According to r²SCAN+rVV10, rhombohedral LaSb3O6(PO4)2 in R-3m has a density of 4.60 g/cm³, an energy above competing phases of 4 meV/atom and a cohesive energy of 5.20 eV/atom.